DFT results

With r2SCAN+rVV10, from the Fermi surface, we obtain for Hf2GeSiTe2 (P-4m2, #115) a mean plasma frequency of 3.59 eV.

Calculations on PaRuGa2 (Cmcm, #63) with r2SCAN, from the Fermi surface yield a mean plasma frequency of 3.27 eV.